DFT results

When gaseous LaI3 (name: lanthanum triiodide) is calculated with PBE0-D3(BJ)//ωB97X-D3(BJ) (remark: not checked against measurements; probably a little low, as the bonds to iodine come out too short), the vertical electron affinity is 1.67 eV and the anion vertical detachment energy is 1.85 eV.

When gaseous CuF2 (name: copper difluoride) is calculated with PBE0-D3(BJ)//ωB97X-D3(BJ) (remark: not checked against measurements), the vertical electron affinity is 3.14 eV, the adiabatic electron affinity is 3.20 eV and the anion vertical detachment energy is 3.42 eV.

When gaseous HfCl (name: hafnium monochloride) is calculated with B2GP-PLYP-D3(BJ)//ωB97X-D3(BJ) (remark: not checked against measurements; spin-contaminated; not a one-electron transition, so may not be a spectrum's first strong band), the vertical electron affinity is 0.36 eV.

We ran CCSD(T)//ωB97X-D3(BJ) on gaseous Ru(allyl)I (name: (allyl)iodoruthenium) (remark: not checked against measurements; probably a little low, as the bonds to iodine come out too short) and found that its vertical electron affinity is 1.86 eV and its anion vertical detachment energy is 2.03 eV.

When gaseous Co(CO)2(NO) (name: dicarbonyl(nitrosyl)cobalt) is calculated with ωB97M-V//ωB97X-D3(BJ) (remark: not checked against measurements; spin-contaminated), the vertical electron affinity is 1.13 eV and the adiabatic electron affinity is 1.56 eV.

We ran r2SCAN-D4//ωB97X-D3(BJ) on gaseous HfI (name: hafnium monoiodide) (remark: not checked against measurements; probably a little low, as the bonds to iodine come out too short) and found that its vertical electron affinity is 0.87 eV and its anion vertical detachment energy is 1.05 eV.

When gaseous SnBrI3 (name: bromotriiodotin) is calculated with r2SCAN-D4//ωB97X-D3(BJ) (remark: not checked against measurements; probably a little low, as the bonds to iodine come out too short), the vertical electron affinity is 1.86 eV and the anion vertical detachment energy is 3.15 eV.

We ran r2SCAN-D4//ωB97X-D3(BJ) on gaseous VO2F (name: fluorodioxovanadium) (remark: not checked against measurements) and found that its vertical electron affinity is 2.34 eV and its adiabatic electron affinity is 2.68 eV.

We ran r2SCAN-D4//ωB97X-D3(BJ) on gaseous CoBr3 (name: cobalt tribromide) (remark: not checked against measurements; not a one-electron transition, so may not be a spectrum's first strong band) and found that its vertical electron affinity is 3.54 eV and its anion vertical detachment energy is 4.04 eV.

We ran B2GP-PLYP-D3(BJ)//ωB97X-D3(BJ) on gaseous InHI (name: hydridoiodoindium) (remark: not checked against measurements; probably a little low, as the bonds to iodine come out too short) and found that its vertical electron affinity is 1.70 eV and its anion vertical detachment energy is 2.54 eV.

When gaseous IrO2I (name: iododioxoiridium) is calculated with PBE0-D3(BJ)//ωB97X-D3(BJ) (remark: not checked against measurements; probably a little low, as the bonds to iodine come out too short), the vertical electron affinity is 2.18 eV and the anion vertical detachment energy is 2.87 eV.

When gaseous SnHI (name: hydridoiodotin) is calculated with PBE0-D3(BJ)//ωB97X-D3(BJ) (remark: not checked against measurements; probably a little low, as the bonds to iodine come out too short), the vertical electron affinity is 1.43 eV and the anion vertical detachment energy is 1.62 eV.